Within r2SCAN+D3(BJ)-ATM, the P_O defect (4-fold site) in LiScSi₂O₆ (C2/c) (sublattice concentration 1/24) is found to have a net spin moment of the cell of 1 μB and a largest spin moment on one atom of 0.380 μB.